First-principles data

Q: What does r2SCANh give for Y6IrO12 in R-3 (+4.5% uniaxial strain along [0001])?
A: The net magnetic moment μ is 0.16 Bohr magnetons per atom.

Q: What does r²SCAN give for HfMnCoPt in Pmmm (remark: doubtful: it relaxed to a cell whose proportions differ from the given one's by over 8%)?
A: The net magnetic moment μ is 1.31 Bohr magnetons per atom.

Task: estimate the r²SCAN result for Fe₃Co₆Ni₂Pd₄ in P1.
Answer: net magnetic moment μ 1.49 Bohr magnetons per atom

Q: What does GGA-PBEsol give for Zr₂OsCo in R3̄m ((110)-plane biaxial strain: +3%, cell clamped out of plane) (remark: not the ground state)?
A: The net magnetic moment μ is 0.00 Bohr magnetons per atom.

Task: estimate the HISS result for ZrIrCo4 in F-43m (+0.5% uniaxial strain along [001]).
Answer: net magnetic moment μ 1.49 Bohr magnetons per atom

Task: estimate the HSE12 result for FeCo₂PtN in P4/mmm.
Answer: net magnetic moment μ 1.45 Bohr magnetons per atom

Task: estimate the TASK result for Zn3MnO4 in Pmmm.
Answer: net magnetic moment μ 0.00 Bohr magnetons per atom

Q: What does LDA give for Sr2CuN2O8 in C2/m?
A: The net magnetic moment μ is 0.00 Bohr magnetons per atom.

Q: What does HSE give for Mn3Se4 in Fd-3m (on the lattice of Ni3Se4)?
A: The net magnetic moment μ is 1.28 Bohr magnetons per atom.

Q: What does GGA-PBEsol give for MnRu₂Ga in R3̄m ((101̄0) biaxial strain, ε = +0.75%)?
A: The net magnetic moment μ is 0.00 Bohr magnetons per atom.

Q: What does rMS-RPBEl give for HfVSe₂Te₂ in P3m1 (at 1.5 GPa)?
A: The net magnetic moment μ is 0.21 Bohr magnetons per atom.

Task: estimate the BLYP result for MnReIr₈ in P4/m (parallel spins).
Answer: net magnetic moment μ 0.29 Bohr magnetons per atom